Computed values

[DFT-r2SCAN] β-Ga2O3 (C2/m) with substitutional Cl_O at a concentration of 3.2×10²¹ cm⁻³ (5.56% of O sites), periodic array of neutral dopants, site beside 3 Ga (1 of them tetrahedral), at the undoped r2SCAN lattice, no spin-orbit coupling (remark: not checked against measurements): shift of the valence band edge on doping (aligned at the host's cores) = 0.006 eV, spectral weight kept by the valence band edge = 88 %, share of the valence band edge on Cl = 6.8 %, shift of the conduction band edge on doping (aligned at the host's cores) = -0.018 eV, spectral weight kept by the conduction band edge = 94 %, share of the conduction band edge on Cl = 2.0 %
[ωB97X-D3(BJ)] gaseous SnMe3(CH2SiMe3)⁺, doublet, cation of: trimethyl(trimethylsilylmethyl)tin: highest Hirshfeld spin population on one methyl ligand = 0.10, Hirshfeld spin population on the trimethylsilylmethyl ligand = 0.74
[BEEF-vdW on rev-vdW-DF2 geometries] (110) face of bare tungsten, ordered monolayer of the amine C6H7N (R-NH2 → RNH2*, R = phenyl), 3.54 molecules per square nanometre, with 1 in the computational cell (remark: this kind of calculation missed its lab check; such changes were mostly too negative): change in work function on coating = -2.06 eV
[LC-ωPBE-D3(BJ)/SMD//B3LYP-D4] aqueous cleavage of the Ge-Si bond of GeH-Si at a corner of a ten-atom cage cut from silicon and capped with H, as on a (111) face, with Si elsewhere (a cluster model of SiGe) by F⁻, extra explicit H2O: 3, etchant: 1 mol/L, pathway: direct, no adduct (remark: this method missed its lab check): Gibbs energy of the reactant complex relative to the separated reactants (25 °C) = 32.2 kJ/mol, Gibbs energy of the first transition state relative to the separated reactants (Ge-F forms, Ge-O forms and Ge-Si breaks, 25 °C) = 189.9 kJ/mol, Gibbs energy of the intermediate relative to the separated reactants (with the bond broken and a new group on the center, 25 °C) = 180.9 kJ/mol, Gibbs energy of the second transition state relative to the separated reactants (H transfer, 25 °C) = 188.5 kJ/mol, Gibbs energy of the product complex relative to the separated reactants (25 °C) = 86.1 kJ/mol
[DFT-r2SCAN] monoclinic HfO2, substitutional tantalum impurity at the hafnium site, lowest-energy configuration for each charge state (remark: not checked against measurements): relaxation volume (charge -1, Fermi level at the valence band top) = 2.2 Å³, relaxation volume (charge -1, Fermi level at the conduction band bottom) = 1.4 Å³
[transition-state theory on rev-vdW-DF2//r²SCAN+rVV10] model SiOCH: methylated a-SiO2, 2.8 Si-CH3 nm⁻², 1.4 OH nm⁻², butyltrihydroxysilane adsorbed, 1.45 nm² periodic slab model (remark: not checked against measurements; one patch of a glass that a learned potential made; the slab may have a lower form): Arrhenius activation energy of molecular desorption (250 °C) = 0.95 eV, log10 of the rate constant of molecular desorption in s⁻¹ (150 °C) = 8.5, log10 of the rate constant of molecular desorption in s⁻¹ (250 °C) = 10.7, log10 of the rate constant of molecular desorption in s⁻¹ (350 °C) = 12.1, log10 of the rate constant of molecular desorption in s⁻¹ (450 °C) = 13.2
[DFT-HSE06] hexagonal La2O3, vacancy-mediated tin diffusion on the lanthanum sublattice, path: the lowest for long-range travel within one plane, charge -2 (remark: a rival form or path lies close; depends on the cell's size; not checked against measurements): migration volume (positive if pressure raises the barrier) = 15.9 Å³, slope of the migration barrier with tensile biaxial strain in the (001) plane = -83 meV/%, slope of the migration barrier with tensile strain under uniaxial stress along [100] (minimum over orientations) = -80 meV/%, slope of the migration barrier with tensile strain under uniaxial stress along [100] (maximum over orientations) = 105 meV/%
[DFT-r2SCAN] V (Im-3m), N migration by the interstitial mechanism, at the highest saddle for diffusion in three dimensions, N next to 4 V (remark: run without spin, though r2SCAN would give the crystal moments): Bader charge of N = -1.61 e, Bader volume of N = 10.0 Å³
[DFT-HSE06] 4H-SiC, 4H structure, k site of the C sublattice: distance from C to Si (the 4 nearest Si) = 1.88 Å, stretching force constant between C and Si (the 4 nearest Si) = 10.6 eV/Å²
[LC-ωPBE-D3(BJ)/SMD//B3LYP-D4] HF2⁻-induced rupture of the Si–Cl bond of SiH3-Cl in aqueous media, 3 extra explicit H2O, [etchant] = 1 M, associative pathway (remark: this method missed its lab check; no saddle was found, so a constrained structure stands in for it): Gibbs energy of the first transition state relative to the separated reactants (Si-F forms, 25 °C) = 25.4 kJ/mol, Gibbs energy of the second transition state relative to the separated reactants (Si-Cl breaks, 25 °C) = 2.7 kJ/mol
[r²SCAN+rVV10] bare Cu(111), O atom (bonded to Ru) of intact adsorbed RuO4, coverage 1.14 per nm²: bond length O-Ru = 1.66 Å, height above the adsorbate-free surface's top heavy atom = 4.2 Å
[a collision-limit estimate on ωB97M(2)//PBE0-D3(BJ)] gas-phase reaction GeMeF3 → GeMeF2 + F (remark: not checked against measurements): log10 of an upper bound on the high-pressure rate constant in s⁻¹ (200 °C) = -41.7, log10 of an upper bound on the high-pressure rate constant in s⁻¹ (300 °C) = -31.3, log10 of an upper bound on the high-pressure rate constant in s⁻¹ (400 °C) = -24.0
[DFT-r2SCAN] CoSi (P213), V_Si–F complex, 6 Co and 3 Si around the fluorine atom: Bader charge of F = -0.72 e, Bader volume of F = 8.6 Å³
[r²SCAN+rVV10//rev-vdW-DF2] step in which adsorbed Ir(C2H5)F5 and adsorbed H react to give adsorbed IrF5 and adsorbed C2H6 on Al/Ir-terminated IrAl(110) (remark: this method puts whole depositions too far uphill): reaction energy (each species adsorbed separately) = -0.83 eV
[DFT-PBEsol] solute H at the asymmetric Σ75 (3 -4 0)/(2 -11 10) interface between two CsCl-type RuAl grains misoriented by 52.2°, lowest-energy solute arrangement identified, 3.0 per nm² (remark: not checked against measurements; a lower structure may exist): segregation energy from its most stable site in bulk RuAl (negative if bound) (mean per solute atom) = -0.62 eV
[PBEsol at r²SCAN's lattice] beta-Si3N4 (P63/m), carbon interstitial, charge +4, Cs symmetry, local vibrational mode: the 2nd highest of 2: harmonic wavenumber = 1379 cm-1